DFT results

HSE06 on r2SCAN geometries predicts that an O atom (bonded to 4 In and 1 Zn; 2.68 Å from the defect) at an O vacancy holding one H (charge -1; as H on metal; the missing O was bonded to 2 In and 1 Ga; nearest metals Ga at 1.7 Å, In at 1.8 Å, In at 2.2 Å, Ga at 3.3 Å and Zn at 3.5 Å) in amorphous InGaZnO4 generated with a cooling rate of 3 K/ps (remark: such values missed their lab check; a learned potential made the glass; it may ionize in a larger cell; metals trap two of the electrons, and in HSE06 such forms are almost never as stable as charge +1) has a quadrupole coupling C_Q of ¹⁷O of -2.40 MHz.